SrRhGa in P4/nmm by r2SCAN+rVV10 → calculated density 6.15 g/cm³, decomposition energy ΔE_d (compound minus competing phases) -46 meV per atom, cohesion energy 4.28 eV per atom, electronic density of states at the Fermi level N(E_F) 0.22 per eV per atom
Ba2H2Te in I4/mmm, tetragonal by r²SCAN → calculated density 4.97 g/cm³, cohesion energy 3.43 eV per atom
HfCuGe2 in P4/nmm, tetragonal by r²SCAN → calculated density 10.00 g/cm³, decomposition energy ΔE_d (compound minus competing phases) -3 meV per atom, cohesion energy 4.94 eV per atom, electronic density of states at the Fermi level N(E_F) 0.38 per eV per atom
PbS2 (lead(IV) sulfide) in R-3m, rhombohedral by r2SCAN+rVV10 → calculated density 6.04 g/cm³, cohesion energy 3.17 eV per atom
Ca3S2F2 in R-3m, rhombohedral by r²SCAN → calculated density 2.79 g/cm³, cohesion energy 5.19 eV per atom
zeta-Fe2N-type tungsten semicarbide by r²SCAN → calculated density 16.89 g/cm³, decomposition energy ΔE_d (compound minus competing phases) 110 meV per atom, cohesion energy 7.86 eV per atom, electronic density of states at the Fermi level N(E_F) 0.45 per eV per atom; vs measured: W2C (hexagonal): density = 17.34 g/cm³ (theoretical density), cohesive energy = 8.44 eV per atom (atomization energy from thermochemical data at 298 K)
Na2CrTiN4 in I-4, tetragonal by r²SCAN → calculated density 3.07 g/cm³, cohesion energy 4.46 eV per atom
PbCuTaS4 in I-4, tetragonal by r2SCAN+rVV10 → calculated density 5.98 g/cm³, decomposition energy ΔE_d (compound minus competing phases) 121 meV per atom, cohesion energy 4.71 eV per atom
Ti2Ir3Au in P4/nmm, tetragonal by r²SCAN → calculated density 15.69 g/cm³, cohesion energy 6.28 eV per atom, electronic density of states at the Fermi level N(E_F) 0.465 per eV per atom
LaMg2Pd in Cmcm by r²SCAN → calculated density 5.15 g/cm³, decomposition energy ΔE_d (compound minus competing phases) -27 meV per atom, cohesion energy 3.41 eV per atom, electronic density of states at the Fermi level N(E_F) 0.52 per eV per atom
BaSrFe2O6 in P4/mmm, tetragonal by r2SCAN+U → calculated density 6.02 g/cm³, decomposition energy ΔE_d (compound minus competing phases) 29 meV per atom, electronic density of states at the Fermi level N(E_F) 0.13 per eV per atom
GeIrS in Pca21, orthorhombic by r2SCAN+rVV10 → calculated density 9.99 g/cm³, cohesion energy 5.28 eV per atom, electronic density of states at the Fermi level N(E_F) 0.591 per eV per atom
ilmenite zinc metastannate by r²SCAN → calculated density 6.76 g/cm³, decomposition energy ΔE_d (compound minus competing phases) 55 meV per atom, cohesion energy 4.37 eV per atom
Cu6ZnAl in Fm-3m, cubic by r²SCAN → calculated density 8.21 g/cm³, decomposition energy ΔE_d (compound minus competing phases) 5 meV per atom, cohesion energy 3.69 eV per atom, electronic density of states at the Fermi level N(E_F) 0.32 per eV per atom
Li11Ta3O12F2 in C2/m, monoclinic by r2SCAN+rVV10 → calculated density 5.80 g/cm³, decomposition energy ΔE_d (compound minus competing phases) 24 meV per atom, cohesion energy 5.60 eV per atom
LiAsSe2 in Cc by r2SCAN+rVV10 → calculated density 4.54 g/cm³, decomposition energy ΔE_d (compound minus competing phases) -22 meV per atom, cohesion energy 3.16 eV per atom